First-principles data

Q: What does GGA-PBEsol give for GaInO4Zn (R3m) (remark: doubtful)?
A: The total (electronic + ionic) dielectric constant is 11.3.